crystal & system & functional & remark & stable charge with the Fermi level at the VBM of Si [e] & stable charge with the Fermi level at the CBM of Si [e] \\
\hline
Si vacancy decorated with 4 H atoms near the interface of HfO2 on Si(001) & d = 3.1 Å into Si, interface 1: upper Si(001)/HfO2 & HSE06 hybrid DFT & one site in one model; shallow levels aren't counted; its depth differs with its charge & 2 & 0.00 \\
oxygen vacancy with F added, close to the interface between SiO2 and Si(001) (model 2) & distance from interface 1 into the Si: 0.8 Å & TASK & one site in one model; shallow levels aren't counted & 1 & -1 \\
an O vacancy near the interface of HfSiO4 on Si(001) & 2.9 Å into the amorphous HfSiO4 from interface 2, the lower (001) face of Si against HfSiO4, at a site bonded to 3 Hf & HISS & one site in one model; shallow levels aren't counted; includes a wider rearrangement of the stack; a lower structure may be missing & 2 & 0.00 \\